## ScHf2Si2 in P4/mbm, (1 0 0) surface, d_slab = 14.0 Å
DFT-r2SCAN results
calculated energy band gap: 0.00 eV